First-principles data

## AlAcO₃ [Pm3̄m]
r²SCAN with spin-orbit coupling results
split-off energy Δ0 at the VBM in r²SCAN: 0.428 eV
r2SCAN spin splitting at the valence band maximum: 0.000 meV
linear-in-k spin-splitting parameter of the valence band edge from r²SCAN: 0.00 eV Å
Rashba contribution to the spin texture at the valence band edge (r2SCAN): 0.00 %
r2SCAN spin splitting at the conduction band minimum: 0.000 meV

## Ga₂Cu₂Te₃S [C2]
r²SCAN with spin-orbit coupling results
split-off energy Δ0 at the VBM in r²SCAN: 0.388 eV
r2SCAN spin splitting at the valence band maximum: 11 meV
linear-in-k spin-splitting parameter of the valence band edge from r²SCAN: 0.55 eV Å
Rashba contribution to the spin texture at the valence band edge (r2SCAN): 84 %
r2SCAN share of the spin texture along one axis near the VBM: 78 %